Calculated properties

1. (111)-oriented silicon with 66.7% F and 33.3% H surface coverage: LDA E_graft -0.577 eV per site, depth of the valence band maximum below the vacuum level 6.00 eV, EA 5.53 eV